Rb2LiCdF6 (rubidium lithium cadmium fluoride) in Fm-3m, Mg substitutional on Li, site fraction 1/4
functional: BEEF-vdW
density of states within about 0.4 eV of the Fermi energy: 0.663 states/eV per atom

Ba-Cu compound BaCu in R-3m, Sr substitutional on Ba, site fraction 1/14
functional: BEEF-vdW
density of states within about 0.4 eV of the Fermi energy: 0.780 states/eV per atom